Calculated properties

- bixbyite In2O3, O vacancy (V_{O}), charge +2, atom: In with 5 O at 2.09 to 2.15 Å, 2.4 Å from the defect: r2SCAN meta-GGA In Bader charge q (ground state) 1.86 e, defect-induced change in the Bader charge on indium -0.08 e
- InGaZnO4 [P2/m], Mg on Zn's site next to interstitial O, Ga and Zn ordered in rows, charge +2, atom: In with 6 O at 2.06 to 2.37 Å, 2.3 Å from the defect: r2SCAN meta-GGA In Bader charge q (ground state) 1.94 e, defect-induced change in the Bader charge on indium 0.00 e